Simulation summary

formula; case; method; remark; shortest Mo-O bond distance [Å]; largest bonded Mo–O distance [Å]; minimum Mo–Mo bond length [Å]; longest Mo–Mo bond [Å]; Mo(surface)-O(adsorbate) bond distance [Å]; Mo(surface)-N(adsorbate) bond distance [Å]
half-monolayer (2×1) phase of O in triply coordinated sites on Mo(110); "surface Mo atom (bonded to 2 O and 10 Mo, and to O and N of the adsorbate; 0.9 Å below the adsorbate-free surface's top heavy atom) beside intact adsorbed N2O, coverage 0.89 per nm²"; r2SCAN+rVV10; at best metastable, as a reacted form is lower; 2.02; 2.14; 2.67; 3.33; 2.15; 2.30